Simulation summary

1. otherwise H-passivated Si(001)-(2×1) surface, band of the antisymmetric Si-H stretch of SiH3 bonded to Ge (2 modes per cell) at the reacting site after the step Si2H6(g) → SiH3* + SiH3* (at neighbouring atoms of two dimers in one row (bare Si and bare Ge)), cell area 2.4 nm²: DFT (PBEsol) (remark: not checked against measurements; the product may have lower forms; rough, from few k-points) infrared intensity (per cell, summed over both in-plane directions) 49 km/mol
2. β-Si<sub>3</sub>N<sub>4</sub>(0001) (NH<sub>2</sub>: 6.0 nm⁻², NH: 6.0 nm⁻²), band of the antisymmetric Mo-C stretch of C bonded to Mo and O (mixed with the skeletal bend at C bonded to Mo and O; 2 modes per cell) at the reacting site after the step Mo(CO)6 → Mo(CO)5* + CO, cell area 1.5 nm²: rev-vdW-DF2 (remark: not checked against measurements; the product may have lower forms) infrared intensity (per cell, field normal to the surface) 1.1 km/mol
3. amorphous SiO<sub>2</sub> with 4.1 OH/nm², band of the symmetric C-H stretch of CH3 bonded to Si (2 modes per cell) at the reacting site before the step O-H* + O-SiMe2(NMe2)* → (O)2SiMe2* + HNMe2 (earlier: SiMe2(NMe2)2 binds at O-H and loses NMe2 as HNMe2), cell area 1.5 nm²: rev-vdW-DF2 (remark: not checked against measurements; one small patch, and a learned potential made the glass) infrared intensity (per cell, field normal to the surface) 0.4 km/mol
4. hydroxylated monoclinic HfO2(001), with 7.6 bridging OH per nm², band of the antisymmetric Si-C stretch of CH3 bonded to Si (mixed with the rock of CH3 bonded to Si; one mode per cell) at the reacting site after the step O-H* + SiMe3(NMe2) → O-SiMe3* + HNMe2, 1.1 nm² cell: rev-vdW-DF2 (remark: not checked against measurements; the product may have lower forms) infrared intensity (per cell, field normal to the surface) 0.0 km/mol
5. hydroxylated α-Al<sub>2</sub>O<sub>3</sub>(0001) surface with 15.3 bridging OH groups per nm², band of the antisymmetric deformation of CH3 bonded to O (6 modes per cell) at the reacting site after the step O-H* + Hf(OMe)4 → O-Hf(OMe)3* + MeOH, cell area 1.4 nm²: rev-vdW-DF2 (remark: not checked against measurements; the product may have lower forms) infrared intensity (per cell, field normal to the surface) 5.2 km/mol
6. Ge(100)-(2×1) with coadsorbed OH and H (one pair per dimer, all OH along one edge of the dimer row), band of the bend of OH bonded to Ge (4 modes per cell) at the reacting site before the step O-H* + HfCl4 → O-HfCl3* + HCl, cell area 1.3 nm²: DFT (PBEsol) (remark: not checked against measurements; rough, from few k-points) infrared intensity (per cell, summed over both in-plane directions) 930 km/mol